Simulation summary

Formula & Space group & Case & Theory & Result \\
\hline
tetragonal MoNTa & P4/nmm & neutral tantalum vacancy, Ta-rich & r²SCAN & E$_{form}$ 2.18 eV \\
orthorhombic Al$_5$Ca$_2$Cu$_5$ & Pmmm & (001)-oriented surface, Cu termination above 2 Al & r²SCAN & workfunction 4.41 eV \\
C-type O$_3$Y$_2$ & - & pair made of germanium on the yttrium site and nitrogen on the oxygen site & r²SCAN & metastable transition level ε(2+/3+) measured from the VBM 1.14 eV; metastable transition level ε(1+/2+) measured from the VBM 0.78 eV; metastable transition level ε(1-/0) measured from the VBM 3.76 eV; metastable transition level ε(2-/1-) measured from the VBM 3.00 eV \\
triclinic AgF$_6$Pd & P-1 & (01-1)-oriented surface, F termination above F and F & r²SCAN & F surface-atom displacement along the outward normal, referenced to the slab center 0.10 Å \\